Calculated properties

Nb2HgC (#164) | r²SCAN | calculated density 10.44 g/cm^3 | energy relative to the most stable decomposition products 34 meV/atom | crystal binding energy relative to isolated atoms 5.64 eV/atom | electronic density of states at the Fermi level N(E_F) 0.46 per eV per atom
TiO2(B), (001) slab | r2SCAN+rVV10 | specific surface energy 0.79 J m-2 [expt.: TiO2 (rutile, P42/mnm): mean surface energy 2.2 J/m² (calorimetry)]